BaYCuS$_{3}$ (No. 63), +1.12% shear strain between [001] and [010] by r²SCAN => wavenumber of the lowest-lying optical phonon at the Brillouin zone centre (negative if imaginary) 62.63 cm⁻¹, ε$_{∞}$ (isotropic average) 6.027, static refractive index n(0) averaged over directions 2.455
TaZrMoS$_{6}$ (No. 156) by rVV10 => wavenumber of the lowest-lying optical phonon at the Brillouin zone centre (negative if imaginary) 18.84 cm⁻¹
Ta$_{2}$VSiC$_{4}$ (No. 156), on the lattice of Ta2NbSiC4 by HSE => wavenumber of the lowest-lying optical phonon at the Brillouin zone centre (negative if imaginary) 74.93 cm⁻¹
ordered Sn$_{0.5}$Ge$_{1.5}$C (No. 156), at 5 GPa by GGA-PBEsol => wavenumber of the lowest-lying optical phonon at the Brillouin zone centre (negative if imaginary) 60.98 cm⁻¹
A15 Mo3Sn (Pm-3n), -3% biaxial strain in the (001) plane, other dimensions held by CHGNet 0.3.0 (machine-learned potential) => wavenumber of the lowest-lying optical phonon at the Brillouin zone centre (negative if imaginary) 93.02 cm⁻¹
In$_{2}$PdNi (No. 123), +2.25% shear strain between [001] and [100] by r²SCAN => wavenumber of the lowest-lying optical phonon at the Brillouin zone centre (negative if imaginary) 50.94 cm⁻¹
RbKAuAs (No. 38) by GGA-PBEsol => wavenumber of the lowest-lying optical phonon at the Brillouin zone centre (negative if imaginary) 42.42 cm⁻¹
Nb2VAu2 (I4/mmm) by HSE => wavenumber of the lowest-lying optical phonon at the Brillouin zone centre (negative if imaginary) 63.76 cm⁻¹
In$_{5}$Ga$_{2}$N$_{7}$ (No. 119) by GGA-PBEsol => wavenumber of the lowest-lying optical phonon at the Brillouin zone centre (negative if imaginary) 62.27 cm⁻¹
Ti$_{2}$N$_{2}$O (No. 12) by GGA-PBEsol => wavenumber of the lowest-lying optical phonon at the Brillouin zone centre (negative if imaginary) 141.7 cm⁻¹
Cd$_{7}$Sn (No. 225) by r²SCAN => wavenumber of the lowest-lying optical phonon at the Brillouin zone centre (negative if imaginary) 38.01 cm⁻¹
Na$_{3}$CrH$_{6}$ (No. 148) by vdW-DF-cx => wavenumber of the lowest-lying optical phonon at the Brillouin zone centre (negative if imaginary) 81.09 cm⁻¹
AuSn$_{2}$Sb (No. 166), +1% biaxial strain in the (0001) plane by GGA-PBEsol => wavenumber of the lowest-lying optical phonon at the Brillouin zone centre (negative if imaginary) 73.81 cm⁻¹
D022 VNi$_{3}$, +0.75% biaxial strain in the (001) plane by r²SCAN => wavenumber of the lowest-lying optical phonon at the Brillouin zone centre (negative if imaginary) 211.2 cm⁻¹
Ru$_{3}$Al$_{5}$ (No. 10) by PET-MAD-S 1.6 (machine-learned potential) => wavenumber of the lowest-lying optical phonon at the Brillouin zone centre (negative if imaginary) 90.60 cm⁻¹
KGaTe$_{2}$ (No. 122) by GGA-PBEsol => wavenumber of the lowest-lying optical phonon at the Brillouin zone centre (negative if imaginary) 29.67 cm⁻¹